Formula & Space group & Functional & Figure of merit zT at 600 K and optimal hole doping, with κ$_l$ scaled from its 300 K value \\
\hline
monoclinic Zn$_3$TeSe$_2$ & Cc & derived from AMSET without the carriers' screening of phonons (r²SCAN's bands fitted to HSE06's, with spin-orbit coupling), and from the phonons' Boltzmann equation (r²SCAN+rVV10) & 0.113 \\